First-principles data

When Ca2Mg2Pd [I4/mmm] is calculated with r2SCAN meta-GGA, the density is 3.08 g/cm3, the formation energy with respect to competing phases is 98 meV per atom, the atomization energy per atom is 2.64 eV per atom and the N(E$_{F}$) is 0.51 per eV per atom. We ran rev-vdW-DF2 on Cs$_{2}$Au$_{2}$Cl$_{5}$ [P-1, triclinic] and found that its density is 4.77 g/cm3, its formation energy with respect to competing phases is 79 meV per atom and its N(E$_{F}$) is 0.05 per eV per atom. We ran r2SCAN meta-GGA on InSnTe$_{2}$ [R-3m, rhombohedral] and found that its density is 6.49 g/cm3, its formation energy with respect to competing phases is 62 meV per atom, its atomization energy per atom is 2.86 eV per atom and its N(E$_{F}$) is 0.45 per eV per atom. We ran r2SCAN meta-GGA on Ca$_{2}$Ti$_{3}$O$_{8}$ [R-3m, rhombohedral] and found that its density is 3.64 g/cm3 and its atomization energy per atom is 6.52 eV per atom. When RhTe$_{6}$Br$_{3}$ [R-3c, rhombohedral] is calculated with r2SCAN+D4, the density is 5.88 g/cm3 and the formation energy with respect to competing phases is -43 meV per atom. When SrCdSbH [P4/nmm, tetragonal] is calculated with r2SCAN meta-GGA, the density is 5.73 g/cm3 and the formation energy with respect to competing phases is -2 meV per atom. When CaPdAl [Cmcm] is calculated with r2SCAN meta-GGA, the density is 4.66 g/cm3, the formation energy with respect to competing phases is 21 meV per atom, the atomization energy per atom is 3.99 eV per atom and the N(E$_{F}$) is 0.42 per eV per atom. We ran r2SCAN+rVV10 on NaCl-type SnTe and found that its density is 6.45 g/cm3, its formation energy with respect to competing phases is -39 meV per atom and its atomization energy per atom is 3.27 eV per atom. Measurements on SnTe (Fm-3m) find a density of 6.445 g/cm³ (cubic, 298 K) and a cohesive energy of 568 kJ/mol, or 2.94 eV per atom (heats of formation). We ran rev-vdW-DF2 on AlBrCl4 [C2/c] and found that its density is 2.64 g/cm3 and its formation energy with respect to competing phases is 34 meV per atom. When Li$_{2}$CuZn$_{3}$ [P-3m1, trigonal] is calculated with r2SCAN meta-GGA, the density is 5.80 g/cm3, the formation energy with respect to competing phases is 38 meV per atom, the atomization energy per atom is 2.06 eV per atom and the N(E$_{F}$) is 0.25 per eV per atom. When Pt$_{4}$Ag$_{4}$Cd [I4/mmm, tetragonal] is calculated with r2SCAN meta-GGA, the density is 14.89 g/cm3, the atomization energy per atom is 4.00 eV per atom and the N(E$_{F}$) is 0.412 per eV per atom. We ran r2SCAN meta-GGA on ZrIrSi [Pnma, orthorhombic] and found that its density is 10.75 g/cm3, its formation energy with respect to competing phases is -117 meV per atom, its atomization energy per atom is 7.03 eV per atom and its N(E$_{F}$) is 0.56 per eV per atom.